Task: estimate the DFT (PBE) result for ordered Cd0.5Zn0.5Cl2 (I-4).
Answer: calculated minimum direct band gap 3.604 eV

Q: What does DFT (PBEsol) give for MgS2SeZn2 (Imm2)?
A: The calculated minimum direct band gap is 1.980 eV.

Task: estimate the SCAN result for 4H-CSi (P63mc) (starting from the P63mc structure).
Answer: calculated minimum direct band gap 3.775 eV
Measurements on CSi (cubic, F-43m) find a smallest direct gap of 6.0 eV (300 K).

Task: estimate the DFT (PBE) result for MgS6Sb2Ti (R3).
Answer: calculated minimum direct band gap 0.844 eV